Computed values

- amorphous silicon oxycarbide with 9% C and no H (modelled as Si42C10O64), one NO molecule, at one cell's lowest site, centred 3.09 Å from the nearest atom of the undisturbed glass, closest contact N to O 2.87 Å: r²SCAN on r²SCAN+rVV10 geometries (remark: not checked against measurements; the glass is a bond-switching model; the search can miss sites where the gas takes an electron or reacts) energy of solution from the gas phase (negative if energetically favourable) -0.14 eV
- cobalt (Co) [Fm-3m], vacancy-trapped hydrogen, ferromagnetic, H next to 5 Co, including the vacancy's formation, H taken from H2 gas: r²SCAN on rescaled RPBE geometries (remark: not checked against measurements; this functional tends to overestimate metals' moments) energy of solution ΔE_sol (ZPE not included) 1.78 eV, ZPE-corrected solution energy (ZPE from RPBE) 1.78 eV
- NbN [P-6m2], interstitial Co: PBEsol on r²SCAN geometries (remark: not checked against measurements) solution energy of Co relative to bulk Co 5.75 eV
- Ti2N [P42/mnm], Ta on Ti's site, rich limits set by the pure elements or spontaneous vacancies, ignoring other compounds: PBEsol on r²SCAN geometries (remark: not checked against measurements) dissolution energy of Ta from bulk Ta (Ti-rich) 0.66 eV, dissolution energy of Ta from bulk Ta (N-rich) -1.55 eV
- copper dialuminide (CuAl2) [I4/mcm], Hf_Al defect, rich limits set by the pure elements or spontaneous vacancies, ignoring other compounds: PBEsol on r²SCAN geometries (remark: not checked against measurements) dissolution energy of Hf from bulk Hf (Cu-rich) -0.55 eV, dissolution energy of Hf from bulk Hf (Al-rich) -0.29 eV
- titanium carbide (TiC) [Fm-3m], Pt_i defect: PBEsol on r²SCAN geometries (remark: not checked against measurements; it pushes an atom of C off its site) solution energy of Pt relative to bulk Pt 6.87 eV
- nickel monosilicide (NiSi) [Pnma], W_Ni defect, rich limits set by the pure elements or spontaneous vacancies, ignoring other compounds: RPBE on r²SCAN geometries (remark: not checked against measurements) dissolution energy of W from bulk W (Ni-rich) 1.81 eV, dissolution energy of W from bulk W (Si-rich) 0.89 eV
- nickel monoaluminide (NiAl) [Pm-3m], Li_Al defect: PBEsol on r²SCAN geometries (remark: not checked against measurements) defect formation energy of dissolved Li, chemical potentials fixed by bulk Li and bulk Al 1.05 eV
- ruthenium aluminide (RuAl) [Pm-3m], Cu_Ru defect: RPBE on r²SCAN geometries (remark: not checked against measurements) defect formation energy of dissolved Cu, chemical potentials fixed by bulk Cu and bulk Ru 0.23 eV
- Cu atom dissolved interstitially in amorphous W64B20N16, relaxed from the largest voids, mean over sites: PBEsol on r²SCAN geometries (remark: not checked against measurements; a learned potential made the glass) solution energy relative to bulk Cu 0.80 eV
- Al interstitial in carbon-doped oxide (SiCOH) with CH3:Si = 2:3, charge 0, mean over cells' lowest sites: HSE06 on r²SCAN geometries (remark: not checked against measurements; the glass is a bond-switching model) E_sol vs. isolated Al atom -1.11 eV
- titanium trialuminide (TiAl3) [I4/mmm], Ag_Ti defect: optB86b-vdW on r²SCAN geometries (remark: not checked against measurements) defect formation energy of dissolved Ag, chemical potentials fixed by bulk Ag and bulk Ti 2.00 eV
- Sn atom dissolved interstitially in amorphous WN, relaxed from the largest voids, mean over sites: RPBE on r²SCAN geometries (remark: not checked against measurements; a learned potential made the glass; the glass settled further at some sites) solution energy relative to bulk Sn 2.12 eV
- Rh atom dissolved interstitially in amorphous SiO2, charge +2, Fermi level at mid-gap, mean over cells' lowest sites: HSE06 on r²SCAN geometries (remark: not checked against measurements; a learned potential made the glass) E_sol vs. isolated Rh atom 0.61 eV
- tantalum nitride (TaN) [P-62m], V_Ta–O complex, the lowest of the inequivalent Ta sites, O next to 3 Ta and 6 N, including the vacancy's formation, O taken from H2O with release of H2, removed Ta referred to the pure element: r²SCAN (remark: not checked against measurements) energy of solution ΔE_sol (ZPE not included) 3.04 eV, zero-point-corrected energy of solution ΔE_sol 2.85 eV
- ZrN [Fm-3m], Sn on Zr's site, rich limits set by the pure elements or spontaneous vacancies, ignoring other compounds: RPBE on r²SCAN geometries (remark: not checked against measurements) dissolution energy of Sn from bulk Sn (Zr-rich) 5.57 eV, dissolution energy of Sn from bulk Sn (N-rich) 3.60 eV
- extra Cu atom in ordinary-density amorphous SiO2 built by bond switching, charge +1, Fermi level at mid-gap, mean over cells' lowest sites: DD-PBE0 on r²SCAN geometries (remark: not checked against measurements; the glass is a bond-switching model) E_sol vs. isolated Cu atom -2.06 eV
- glassy GeS2, one He atom, at one cell's lowest site, centred 3.64 Å from the nearest atom of the undisturbed glass, closest contact He to S 3.65 Å: r²SCAN+rVV10 (remark: not checked against measurements; a learned potential made the glass) energy of solution from the gas phase (negative if energetically favourable) -0.03 eV, ZPE term in the dissolution energy 0.01 eV
- dimolybdenum carbide (Mo2C) [Pbcn], H_i defect, most stable site, H next to 6 Mo and 2 C, H taken from H2 gas: PBEsol on rescaled r²SCAN geometries (remark: not checked against measurements) energy of solution ΔE_sol (ZPE not included) -0.04 eV, ZPE-corrected solution energy (ZPE from r2SCAN) -0.03 eV
- an extra Ru atom in amorphous sp²-bonded BN, charge -1, Fermi level at mid-gap, mean over cells' lowest sites: PBEsol on r²SCAN geometries (remark: not checked against measurements; the glass is a bond-switching model; the glass settled further in some cells) solution energy relative to bulk Ru 2.81 eV, E_sol vs. isolated Ru atom -4.96 eV
- tungsten disilicide (WSi2) [I4/mmm], Ni_i defect: r²SCAN (remark: not checked against measurements; may not be converged with the cell's size) solution energy of Ni relative to bulk Ni 1.78 eV
- amorphous organosilicate dielectric (SiCOH) averaging 0.33 methyl groups per silicon atom (simulated as Si30C10O55H30), one N2 molecule, at one cell's lowest site, centred 3.24 Å from the nearest atom of the undisturbed glass, closest contact N to H 2.99 Å: r²SCAN on r²SCAN+rVV10 geometries (remark: not checked against measurements; the glass is a bond-switching model) energy of solution from the gas phase (negative if energetically favourable) -0.09 eV
- IrAl [Pm-3m], O trapped at a vacancy of Ir, O next to 4 Al and 1 Ir, including the vacancy's formation, O taken from O2 gas, removed Ir referred to the pure element: PBEsol on rescaled r²SCAN geometries (remark: not checked against measurements; the real crystal is probably full of vacancies, unlike this ideal one) energy of solution ΔE_sol (ZPE not included) -1.17 eV, ZPE-corrected solution energy (ZPE from r2SCAN) -1.15 eV
- interstitial Co in a-SiCN:H with 39 at.% H, charge +3, Fermi level at mid-gap, mean over cells' lowest sites: DD-PBE0 on r²SCAN geometries (remark: not checked against measurements; the glass is a bond-switching model; charge or spin leaves the guest in some cells; an electronic state is unsure; the glass settled further in some cells; this method may prefer other sites) E_sol vs. isolated Co atom 3.30 eV